First-principles data

## Ag5Ni2F12 in C2/m
r2SCAN+U shifted to the HSE06 gap results
b-axis refractive index at 589 nm: 2.31
index of refraction at 589 nm for light polarized 22° from the c-axis: 1.49
n (λ = 589 nm, E at 37° to a): 1.67